Computed values

Task: estimate the DFT (PBEsol) result for the (010) face of InAlBP3 (Imm2) (7.4 Å thick film).
Answer: vacuum work function 4.81 eV